{"compound": "N_O near the interface of the SiO2-capped polar faces of Al0.25Ga0.75N", "system": "2.5 Å into amorphous SiO2 from interface 2 (N face, (000-1), of Al0.25Ga0.75N), site bonded to 2 Si", "method": "HISS", "remark": "one site in one model; shallow levels aren't counted; includes a wider rearrangement of the stack; a more oxidized form may be more stable", "stable charge state q at EF = EV (Al0.25Ga0.75N) [e]": 3, "stable charge state at the CBM of Al0.25Ga0.75N [e]": -1}